| crystal | case | method | remark | result |
|---|---|---|---|---|
| methylated amorphous SiO2 (a model of SiOCH), with 2.8 Si-CH3 and 1.4 OH per nm², carrying the product of O-H* + RuCp2 → O-Ru(C5H5)* + CpH | H2 adsorbed, at a gas pressure of 10 Pa, in a 1.45 nm² simulation cell | transition-state theory on rev-vdW-DF2//r2SCAN+rVV10 | not checked against measurements; one patch of a glass that a learned potential made; the slab may have a lower form | common logarithm of the fraction of sites occupied by the intact molecule at equilibrium at 250 °C, disregarding reactions -7.3 |
| clean W(110) surface | tetrakis(ethylmethylamido)hafnium adsorbed on a full inhibitor layer of (dimethylamino)trimethylsilane (bound by SiMe3(NMe2) → SiC5H14N* + ½ H2; 2.0 per nm²), at a gas pressure of 10 Pa, in a 1.48 nm² simulation cell | transition-state theory on rev-vdW-DF2//r2SCAN+rVV10 | not checked against measurements; its electronic state is in doubt; with estimated vibrations | common logarithm of the fraction of sites occupied by the intact molecule at equilibrium at 250 °C, disregarding reactions -10.9 |
| amorphous WO3 with 4.1 OH per nm² (a model of tungsten's native oxide) | MoO2Cl2 adsorbed on a full inhibitor layer of ethanol (bound by EtOH + OH* → C2H5O* + H2O; 3.4 per nm²), less one molecule per cell,, 1.46 nm² cell, gas at 10 Pa | transition-state theory on HSE06-D3(BJ)//r2SCAN+rVV10 | not checked against measurements; one patch of a glass that a learned potential made; with estimated vibrations | common logarithm of the fraction of sites occupied by the intact molecule at equilibrium at 400 °C, disregarding reactions -7.6 |
| amorphous Si3N4 with surface densities of 4.3 NH2 and 4.3 NH per nm² | dichlorobis(cyclopentadienyl)hafnium adsorbed on a full inhibitor layer of acetic acid (bound by AcOH + NH2* → C2H3O2* + NH3; 4.3 per nm²), at a gas pressure of 10 Pa, in a 1.16 nm² simulation cell | transition-state theory on HSE06-D3(BJ)//r2SCAN+rVV10 | not checked against measurements; one patch of a glass that a learned potential made; the slab has a lower form; with estimated vibrations | common logarithm of the fraction of sites occupied by the intact molecule at equilibrium at 250 °C, disregarding reactions -5.4 |
| non-crystalline HfO2 with 6.7 surface OH groups per square nanometer | tetrakis(dimethylamido)hafnium adsorbed on a full inhibitor layer of methanethiol (bound by MeSH + OH* → CH3S* + H2O; 3.3 per nm²), less one molecule per cell,, at a gas pressure of 10 Pa, in a 1.19 nm² simulation cell | transition-state theory on r2SCAN+rVV10 | not checked against measurements; one patch of a glass that a learned potential made; with estimated vibrations | common logarithm of the fraction of sites occupied by the intact molecule at equilibrium at 250 °C, disregarding reactions -4.1 |
| clean Cu(100) surface | HfCl4 adsorbed on a full inhibitor layer of (dimethylamino)trimethylsilane (bound by SiMe3(NMe2) → SiC5H14N* + ½ H2; 2.0 per nm²), at a gas pressure of 10 Pa, in a 1.01 nm² simulation cell | transition-state theory on optB88-vdW//r2SCAN+rVV10 | not checked against measurements; it binds more strongly between the inhibitors; rates may be too high at low temperature; with estimated vibrations | common logarithm of the fraction of sites occupied by the intact molecule at equilibrium at 250 °C, disregarding reactions -3.2 |
| amorphous MoO3 with 4.1 OH per nm² (a model of molybdenum's native oxide) | tricarbonyl(2,3-dimethylbutadiene)ruthenium adsorbed, 1.46 nm² cell, gas at 10 Pa | transition-state theory on r2SCAN+rVV10 | not checked against measurements; an electron probably moves on adsorption; one patch of a glass that a learned potential made | common logarithm of the fraction of sites occupied by the intact molecule at equilibrium at 250 °C, disregarding reactions -6.2 |
| native copper oxide modeled as Cu2O(100) with 5.6 bridging OH nm⁻² | trimethylaluminium adsorbed, at a gas pressure of 10 Pa, in a 1.43 nm² simulation cell | transition-state theory on r2SCAN+rVV10 | not checked against measurements | common logarithm of the fraction of sites occupied by the intact molecule at equilibrium at 250 °C, disregarding reactions -0.7 |
| non-crystalline Al2O3 with 7.2 surface OH groups per square nanometer | MoCl5 adsorbed on a full inhibitor layer of hexafluoroacetylacetone (enol) (bound by Hhfac + OH* → C5HO2F6* + H2O; 2.7 per nm²), less one molecule per cell,, at a gas pressure of 10 Pa, in a 1.11 nm² simulation cell | transition-state theory on HSE06-D3(BJ)//r2SCAN+rVV10 | not checked against measurements; one patch of a glass that a learned potential made; the slab has a lower form; with estimated vibrations | common logarithm of the fraction of sites occupied by the intact molecule at equilibrium at 400 °C, disregarding reactions -7.8 |
| clean (100)-oriented TiC surface | (dimethylamino)trimethylsilane adsorbed, at a gas pressure of 10 Pa, in a 1.21 nm² simulation cell | transition-state theory on r2SCAN+rVV10 | not checked against measurements | common logarithm of the fraction of sites occupied by the intact molecule at equilibrium at 250 °C, disregarding reactions -5.3 |
| clean Ru(0001) surface | bis(ethylbenzene)molybdenum adsorbed, at a gas pressure of 10 Pa, in a 1.01 nm² simulation cell | transition-state theory on r2SCAN+rVV10 | a structure isn't fully relaxed; crowded by its periodic images; the adsorbed molecule has a nearly broken bond | common logarithm of the fraction of sites occupied by the intact molecule at equilibrium at 250 °C, disregarding reactions 0.0 |
| non-crystalline TiO2 with 4.1 surface OH groups per square nanometer | acetic acid adsorbed, at a gas pressure of 10 Pa, in a 1.46 nm² simulation cell | transition-state theory on rev-vdW-DF2//r2SCAN+rVV10 | not checked against measurements; one patch of a glass that a learned potential made | common logarithm of the fraction of sites occupied by the intact molecule at equilibrium at 250 °C, disregarding reactions -3.2 |
| clean p(2×2)-reconstructed Si(100) surface with asymmetric dimers | PH3 adsorbed, at a gas pressure of 10 Pa, in a 1.18 nm² simulation cell | transition-state theory on HSE06-D3(BJ)//r2SCAN+rVV10 | not checked against measurements | common logarithm of the fraction of sites occupied by the intact molecule at equilibrium at 250 °C, disregarding reactions 0.0 |
| bare Co(0001) | tetrakis(dimethylamido)hafnium adsorbed on a full inhibitor layer of acetic acid (bound by AcOH → C2H3O2* + ½ H2; 6.8 per nm²), 1.47 nm² cell, gas at 10 Pa | transition-state theory on r2SCAN+rVV10 | not checked against measurements; with estimated vibrations | common logarithm of the fraction of sites occupied by the intact molecule at equilibrium at 250 °C, disregarding reactions -11.5 |
| clean C54-TiSi2(001) | HfCl4 adsorbed on a full inhibitor layer of 3-hexyne (bound by hexyne → C6H9* + H*; 2.6 per nm²), at a gas pressure of 10 Pa, in a 1.57 nm² simulation cell | transition-state theory on rev-vdW-DF2//r2SCAN+rVV10 | not checked against measurements; the slab has a lower form; with estimated vibrations | common logarithm of the fraction of sites occupied by the intact molecule at equilibrium at 250 °C, disregarding reactions -9.9 |
| non-crystalline Ta2O5 with 4.7 surface OH groups per square nanometer | tricarbonyl(trimethylenemethane)ruthenium adsorbed on a full inhibitor layer of butanethiol (bound by BuSH + OH* → C4H9S* + H2O; 3.1 per nm²), less one molecule per cell,, at a gas pressure of 10 Pa, in a 1.27 nm² simulation cell | transition-state theory on r2SCAN+rVV10 | not checked against measurements; one patch of a glass that a learned potential made; the slab has a lower form; with estimated vibrations | common logarithm of the fraction of sites occupied by the intact molecule at equilibrium at 250 °C, disregarding reactions -5.1 |
| clean Mo(110) surface | Mo(CO)6 adsorbed on a full inhibitor layer of butyl(dimethylamino)dimethylsilane (bound by SiMe2(nBu)(NMe2) → SiC8H20N* + ½ H2; 2.0 per nm²), less one molecule per cell,, at a gas pressure of 10 Pa, in a 1.54 nm² simulation cell | transition-state theory on r2SCAN+rVV10 | not checked against measurements; with estimated vibrations | common logarithm of the fraction of sites occupied by the intact molecule at equilibrium at 250 °C, disregarding reactions -10.3 |
| bare TiN(100) | bis(cyclopentadienyl)ruthenium adsorbed on a full inhibitor layer of aniline (bound by aniline → C6H6N* + ½ H2; 4.5 per nm²), less one molecule per cell,, 1.78 nm² cell, gas at 10 Pa | transition-state theory on rev-vdW-DF2//r2SCAN+rVV10 | not checked against measurements; with estimated vibrations | common logarithm of the fraction of sites occupied by the intact molecule at equilibrium at 250 °C, disregarding reactions -2.2 |